Simulation summary

- orthorhombic Zn2TaN3 (space group Cmc21, No. 36), (100) surface plane: r2SCAN r2SCAN-calculated energy of nondissociative adsorption of CH4 -0.15 eV
- LiMgScNb6O11 (space group P21/m), (001) surface: r2SCAN r2SCAN-calculated energy of nondissociative adsorption of CH4 -0.32 eV
- orthorhombic MgAl2SiN4 (space group Pmn21, No. 31), (010) surface plane: r2SCAN r2SCAN-calculated energy of nondissociative adsorption of CH4 -0.21 eV
- orthorhombic Y12Co5Al (space group Immm, No. 71), (010) surface plane: r2SCAN r2SCAN-calculated energy of nondissociative adsorption of CH4 -0.13 eV
- tetragonal HoCoC (space group P42/mmc, No. 131), (101) surface plane: r2SCAN r2SCAN-calculated energy of nondissociative adsorption of CH4 -0.30 eV
- CaHf4N6 (space group Cmcm), (130) surface: r2SCAN r2SCAN-calculated energy of nondissociative adsorption of CH4 -0.16 eV
- orthorhombic YMoN2 (space group Pnma, No. 62), (103) surface plane: r2SCAN r2SCAN-calculated energy of nondissociative adsorption of CH4 -0.09 eV
- IrPt4Cu9Ga2 (space group I4/mmm), (111) surface: r2SCAN r2SCAN-calculated energy of nondissociative adsorption of CH4 -0.09 eV
- rhombohedral Ni3Pt4 (space group R3, No. 146), (0001) surface plane: r2SCAN r2SCAN-calculated energy of nondissociative adsorption of CH4 -0.09 eV
- orthorhombic HfGa23Al8Sb32 (space group Imm2, No. 44), (010) surface plane: r2SCAN r2SCAN-calculated energy of nondissociative adsorption of CH4 -0.06 eV
- geikielite (magnesium titanate), (10-14) surface plane: r2SCAN r2SCAN-calculated energy of nondissociative adsorption of CH4 -0.16 eV
- hexagonal Sc5Ge3 (space group P63/mcm, No. 193), (10-10) surface plane: r2SCAN r2SCAN-calculated energy of nondissociative adsorption of CH4 -0.24 eV
- KW6Te8 (space group R-3), (10-11) surface: r2SCAN r2SCAN-calculated energy of nondissociative adsorption of CH4 -0.16 eV
- rhombohedral La3YRu6Os2 (space group R-3m, No. 166), (02-21) surface plane: r2SCAN r2SCAN-calculated energy of nondissociative adsorption of CH4 -0.17 eV
- Be12Hf13Te12 (space group Pmmn), (001) surface: r2SCAN r2SCAN-calculated energy of nondissociative adsorption of CH4 -0.28 eV
- hexagonal Ca6RhCu5As6 (space group P-62m, No. 189), (11-22) surface plane: r2SCAN r2SCAN-calculated energy of nondissociative adsorption of CH4 -0.20 eV
- orthorhombic YbNiIn2 (space group Cmcm, No. 63), (135) surface plane: r2SCAN r2SCAN-calculated energy of nondissociative adsorption of CH4 -0.27 eV
- La4Ni3IrAl4 (space group Pm), (101) surface: r2SCAN r2SCAN-calculated energy of nondissociative adsorption of CH4 -0.16 eV
- orthorhombic Y2PaRu (space group Pnma, No. 62), (010) surface plane: r2SCAN r2SCAN-calculated energy of nondissociative adsorption of CH4 -0.14 eV
- LaMgAl3C2N2 (space group C2/m), (201) surface: r2SCAN r2SCAN-calculated energy of nondissociative adsorption of CH4 -0.18 eV
- monoclinic Ba3HfTi2N6 (space group C2/m, No. 12), (001) surface plane: r2SCAN r2SCAN-calculated energy of nondissociative adsorption of CH4 -0.12 eV
- triclinic TiTa6V12WS38 (space group P1, No. 1), (001) surface plane: r2SCAN r2SCAN-calculated energy of nondissociative adsorption of CH4 -0.55 eV
- MgZnSn2As4 (space group I-4), (110) surface: r2SCAN r2SCAN-calculated energy of nondissociative adsorption of CH4 -0.06 eV
- Rh3Bi4 (space group C2/m), (001) surface: r2SCAN r2SCAN-calculated energy of nondissociative adsorption of CH4 -0.07 eV